Calculated properties

We ran r²SCAN+D4 on rhombohedral antimony tritelluride in #166 and found that its elongation of the equilibrium morphology is 1, its particle flatness (Wulff model) is 2.29, its fractional area of the dominant set of symmetry-equivalent faces on the Wulff polyhedron is 46 %, its weighted surface energy of the Wulff shape is 0.24 J/m², its E$_{form}$ (5 nm NP) is -0.061 eV per atom and its degree of sphericity of the equilibrium crystal habit is 0.84. We ran r²SCAN+rVV10 on thallium bismuth ditelluride in #166 and found that its elongation of the equilibrium morphology is 1, its particle flatness (Wulff model) is 1.2, its fractional area of the dominant set of symmetry-equivalent faces on the Wulff polyhedron is 41 %, its weighted surface energy of the Wulff shape is 0.37 J/m², its E$_{form}$ (5 nm NP) is -0.243 eV per atom and its degree of sphericity of the equilibrium crystal habit is 0.93. We ran r²SCAN on zirconium nickel phosphide (Zr$_3$NiP$_2$) in #62 and found that its elongation of the equilibrium morphology is 1.04, its particle flatness (Wulff model) is 1.07, its fractional area of the dominant set of symmetry-equivalent faces on the Wulff polyhedron is 33 %, its weighted surface energy of the Wulff shape is 1.823 J/m², its E$_{form}$ (5 nm NP) is -0.999 eV per atom and its degree of sphericity of the equilibrium crystal habit is 0.94. We ran r²SCAN+rVV10 on Mn3FeCo4 in P4/mmm and found that its elongation of the equilibrium morphology is 1, its particle flatness (Wulff model) is 1.013, its weighted surface energy of the Wulff shape is 2.87 J/m², its E$_{form}$ (5 nm NP) is 0.084 eV per atom and its degree of sphericity of the equilibrium crystal habit is 0.98. When the Hf-Al compound Hf$_2$Al in #140 is calculated with r²SCAN+rVV10, the elongation of the equilibrium morphology is 1, the particle flatness (Wulff model) is 1.018, the weighted surface energy of the Wulff shape is 2.18 J/m², the E$_{form}$ (5 nm NP) is 0.031 eV per atom and the degree of sphericity of the equilibrium crystal habit is 0.97. When iron diboride in #62 is calculated with r²SCAN+rVV10, the elongation of the equilibrium morphology is 1.08, the particle flatness (Wulff model) is 1.14, the fractional area of the dominant set of symmetry-equivalent faces on the Wulff polyhedron is 22 %, the weighted surface energy of the Wulff shape is 3.403 J/m², the E$_{form}$ (5 nm NP) is 0.033 eV per atom and the degree of sphericity of the equilibrium crystal habit is 0.95. When scandium iridium aluminum silicide (Sc$_3$IrAl$_3$Si$_2$) in #189 is calculated with r²SCAN, the elongation of the equilibrium morphology is 1.22, the particle flatness (Wulff model) is 1, the fractional area of the dominant set of symmetry-equivalent faces on the Wulff polyhedron is 48 %, the weighted surface energy of the Wulff shape is 1.625 J/m², the E$_{form}$ (5 nm NP) is -0.712 eV per atom and the degree of sphericity of the equilibrium crystal habit is 0.96. We ran r²SCAN+rVV10 on europium bromide (Eu$_2$Br$_5$) in #11 and found that its elongation of the equilibrium morphology is 1.25, its particle flatness (Wulff model) is 2.17, its fractional area of the dominant set of symmetry-equivalent faces on the Wulff polyhedron is 48 %, its weighted surface energy of the Wulff shape is 0.22 J/m², its E$_{form}$ (5 nm NP) is -2.063 eV per atom and its degree of sphericity of the equilibrium crystal habit is 0.79. We ran r²SCAN on Hf$_2$CN$_4$ in #164 and found that its elongation of the equilibrium morphology is 1.36, its particle flatness (Wulff model) is 1, its fractional area of the dominant set of symmetry-equivalent faces on the Wulff polyhedron is 84 %, its weighted surface energy of the Wulff shape is 1.11 J/m², its E$_{form}$ (5 nm NP) is -1.172 eV per atom and its degree of sphericity of the equilibrium crystal habit is 0.84. We ran r²SCAN+rVV10 on 1T-vanadium(IV) sulfide and found that its elongation of the equilibrium morphology is 1, its particle flatness (Wulff model) is 2.18, its fractional area of the dominant set of symmetry-equivalent faces on the Wulff polyhedron is 40 %, its weighted surface energy of the Wulff shape is 0.35 J/m², its E$_{form}$ (5 nm NP) is -0.983 eV per atom and its degree of sphericity of the equilibrium crystal habit is 0.85. We ran r²SCAN on zirconium copper germanide (Zr$_3$Cu$_4$Ge$_2$) in #189 and found that its elongation of the equilibrium morphology is 1.11, its particle flatness (Wulff model) is 1, its fractional area of the dominant set of symmetry-equivalent faces on the Wulff polyhedron is 46 %, its weighted surface energy of the Wulff shape is 1.88 J/m², its E$_{form}$ (5 nm NP) is -0.298 eV per atom and its degree of sphericity of the equilibrium crystal habit is 0.96. When BaNdInO4 in P21/c is calculated with r²SCAN, the elongation of the equilibrium morphology is 1.005, the particle flatness (Wulff model) is 1.04, the fractional area of the dominant set of symmetry-equivalent faces on the Wulff polyhedron is 27 %, the weighted surface energy of the Wulff shape is 1.04 J/m², the E$_{form}$ (5 nm NP) is -2.666 eV per atom and the degree of sphericity of the equilibrium crystal habit is 0.93. We ran r²SCAN on L12 Ni$_3$Ge and found that its elongation of the equilibrium morphology is 1, its particle flatness (Wulff model) is 1, its weighted surface energy of the Wulff shape is 1.94 J/m², its E$_{form}$ (5 nm NP) is -0.072 eV per atom and its degree of sphericity of the equilibrium crystal habit is 0.93. When cesium magnesium fluoride (Cs$_3$MgF$_5$) in #140 is calculated with r²SCAN, the elongation of the equilibrium morphology is 1.11, the particle flatness (Wulff model) is 1, the fractional area of the dominant set of symmetry-equivalent faces on the Wulff polyhedron is 37 %, the weighted surface energy of the Wulff shape is 0.27 J/m², the E$_{form}$ (5 nm NP) is -3.139 eV per atom and the degree of sphericity of the equilibrium crystal habit is 0.94. We ran r²SCAN on thorium chromium boride (ThCr$_2$B$_6$) in #71 and found that its elongation of the equilibrium morphology is 1.15, its particle flatness (Wulff model) is 1.138, its fractional area of the dominant set of symmetry-equivalent faces on the Wulff polyhedron is 45 %, its weighted surface energy of the Wulff shape is 2.52 J/m², its E$_{form}$ (5 nm NP) is -0.364 eV per atom and its degree of sphericity of the equilibrium crystal habit is 0.93. We ran r²SCAN on titanium nickel germanide (TiNiGe) in #62 and found that its elongation of the equilibrium morphology is 1.01, its particle flatness (Wulff model) is 1.07, its fractional area of the dominant set of symmetry-equivalent faces on the Wulff polyhedron is 22 %, its weighted surface energy of the Wulff shape is 2.03 J/m², its E$_{form}$ (5 nm NP) is -0.482 eV per atom and its degree of sphericity of the equilibrium crystal habit is 0.95. We ran r²SCAN on YAu3 in Pmmn and found that its elongation of the equilibrium morphology is 1.09, its particle flatness (Wulff model) is 1.047, its weighted surface energy of the Wulff shape is 1.03 J/m², its E$_{form}$ (5 nm NP) is -0.597 eV per atom and its degree of sphericity of the equilibrium crystal habit is 0.95. When gadolinium scandium oxide in #62 is calculated with r²SCAN, the elongation of the equilibrium morphology is 1.04, the particle flatness (Wulff model) is 1.03, the weighted surface energy of the Wulff shape is 1.368 J/m² and the E$_{form}$ (5 nm NP) is -3.659 eV per atom. When the Zr-Mn compound Zr$_6$Mn$_7$ in #12 is calculated with r²SCAN, the elongation of the equilibrium morphology is 1.01, the particle flatness (Wulff model) is 1.02, the weighted surface energy of the Wulff shape is 1.802 J/m², the E$_{form}$ (5 nm NP) is 0.149 eV per atom and the degree of sphericity of the equilibrium crystal habit is 0.97. We ran r²SCAN on the Ti-Co-Cu compound Ti$_3$Co$_4$Cu in #166 and found that its elongation of the equilibrium morphology is 1, its particle flatness (Wulff model) is 1.02, its weighted surface energy of the Wulff shape is 2.46 J/m², its E$_{form}$ (5 nm NP) is -0.035 eV per atom and its degree of sphericity of the equilibrium crystal habit is 0.95. We ran r²SCAN+rVV10 on scandium zirconium oxide (Sc$_2$ZrO) in #65 and found that its elongation of the equilibrium morphology is 1.02, its particle flatness (Wulff model) is 1.067, its fractional area of the dominant set of symmetry-equivalent faces on the Wulff polyhedron is 30 %, its weighted surface energy of the Wulff shape is 1.65 J/m², its E$_{form}$ (5 nm NP) is -1.381 eV per atom and its degree of sphericity of the equilibrium crystal habit is 0.95. When the Hg-Sn compound Hg$_{12}$Sn in #204 is calculated with r²SCAN+rVV10, the elongation of the equilibrium morphology is 1, the particle flatness (Wulff model) is 1, the weighted surface energy of the Wulff shape is 0.47 J/m², the E$_{form}$ (5 nm NP) is 0.117 eV per atom, the degree of sphericity of the equilibrium crystal habit is 0.98 and the contribution of {100} to the surface area of the equilibrium crystal shape (ECS) is 6.3 %. We ran r²SCAN on low-temperature tetragonal NiLa$_2$O$_4$ and found that its elongation of the equilibrium morphology is 1.06, its particle flatness (Wulff model) is 1, its fractional area of the dominant set of symmetry-equivalent faces on the Wulff polyhedron is 42 %, its weighted surface energy of the Wulff shape is 1.082 J/m², its E$_{form}$ (5 nm NP) is -2.853 eV per atom and its degree of sphericity of the equilibrium crystal habit is 0.94. When Sc6Se2S3 in C2/m is calculated with r²SCAN, the elongation of the equilibrium morphology is 1.01, the particle flatness (Wulff model) is 1.005, the fractional area of the dominant set of symmetry-equivalent faces on the Wulff polyhedron is 67 %, the weighted surface energy of the Wulff shape is 0.63 J/m², the E$_{form}$ (5 nm NP) is -1.685 eV per atom and the degree of sphericity of the equilibrium crystal habit is 0.81. We ran r²SCAN on the Sc-Os-Sn compound Sc$_2$OsSn in #123 and found that its elongation of the equilibrium morphology is 1, its particle flatness (Wulff model) is 1.303, its fractional area of the dominant set of symmetry-equivalent faces on the Wulff polyhedron is 24 %, its weighted surface energy of the Wulff shape is 1.44 J/m², its E$_{form}$ (5 nm NP) is -0.361 eV per atom and its degree of sphericity of the equilibrium crystal habit is 0.96. We ran r²SCAN+rVV10 on hexagonal Laves phase Al$_2$Hf and found that its elongation of the equilibrium morphology is 1.07, its particle flatness (Wulff model) is 1, its fractional area of the dominant set of symmetry-equivalent faces on the Wulff polyhedron is 25 %, its weighted surface energy of the Wulff shape is 1.99 J/m², its E$_{form}$ (5 nm NP) is -0.253 eV per atom and its degree of sphericity of the equilibrium crystal habit is 0.98. When LaNb4O6 in P4/mmm is calculated with r²SCAN, the elongation of the equilibrium morphology is 1, the particle flatness (Wulff model) is 1.149, the fractional area of the dominant set of symmetry-equivalent faces on the Wulff polyhedron is 32 %, the weighted surface energy of the Wulff shape is 1.42 J/m², the E$_{form}$ (5 nm NP) is -2.489 eV per atom and the degree of sphericity of the equilibrium crystal habit is 0.90. When lanthanum platinum silicide (LaPtSi$_2$) in #63 is calculated with r²SCAN, the elongation of the equilibrium morphology is 1.07, the particle flatness (Wulff model) is 1.014, the fractional area of the dominant set of symmetry-equivalent faces on the Wulff polyhedron is 23 %, the weighted surface energy of the Wulff shape is 1.31 J/m², the E$_{form}$ (5 nm NP) is -0.902 eV per atom and the degree of sphericity of the equilibrium crystal habit is 0.97. When lanthanum platinum germanide (La$_2$PtGe) in #11 is calculated with r²SCAN+rVV10, the elongation of the equilibrium morphology is 1, the particle flatness (Wulff model) is 1.13, the fractional area of the dominant set of symmetry-equivalent faces on the Wulff polyhedron is 27 %, the weighted surface energy of the Wulff shape is 0.998 J/m², the E$_{form}$ (5 nm NP) is -0.857 eV per atom and the degree of sphericity of the equilibrium crystal habit is 0.90. When the La-Ir compound La$_7$Ir$_5$ in #12 is calculated with r²SCAN, the elongation of the equilibrium morphology is 1.06, the particle flatness (Wulff model) is 1.132, the fractional area of the dominant set of symmetry-equivalent faces on the Wulff polyhedron is 28 %, the weighted surface energy of the Wulff shape is 0.85 J/m², the E$_{form}$ (5 nm NP) is -0.552 eV per atom and the degree of sphericity of the equilibrium crystal habit is 0.92. We ran r²SCAN on V$_2$SiC in #194 and found that its elongation of the equilibrium morphology is 1.38, its particle flatness (Wulff model) is 1, its fractional area of the dominant set of symmetry-equivalent faces on the Wulff polyhedron is 46 %, its weighted surface energy of the Wulff shape is 2.337 J/m², its E$_{form}$ (5 nm NP) is -0.377 eV per atom and its degree of sphericity of the equilibrium crystal habit is 0.94. We ran r²SCAN on PrGeSi in #74 and found that its elongation of the equilibrium morphology is 1.08, its particle flatness (Wulff model) is 1.29, its fractional area of the dominant set of symmetry-equivalent faces on the Wulff polyhedron is 33 %, its weighted surface energy of the Wulff shape is 0.64 J/m², its E$_{form}$ (5 nm NP) is -0.531 eV per atom and its degree of sphericity of the equilibrium crystal habit is 0.92.